* hexagonal TiIrGe [#190], gallium substitutional on germanium, substitution level 1/12: MACE-MPA-0 (machine-learned potential) substitution energy -0.20 eV